Calculated properties

r2SCAN+rVV10 on rescaled PBEsol geometries gives the solute Mo on the (110) surface of cubic tungsten (W) [Im-3m] (unreconstructed vicinal (5 4 -1) surface, steps along [1-11], terrace width 11.6 Å, one Mo per 8.2 Å of step length, Mo adatom attached to the step) a local magnetic moment on Mo of 0.0 Bohr magnetons.